Compound  Symmetry  Case  Functional  Remark  Result
ordered HfS1.5Te0.5  Pm  -  rVV10  -  lowest optical phonon at the zone centre (negative if imaginary) 56.39 cm⁻¹
Ga3NAs2  P3m1  biaxially strained by +2.4% in the (10-10) plane  PBEsol  without LO-TO splitting  highest zone-center phonon 543 cm-1
VKI3  P63/mmc  -  HSE06  not the ground state  volume 39 Å³/atom
Ni6CuNb  Cmmm  -  vdW-DF-cx  -  formation energy -0.1 eV/atom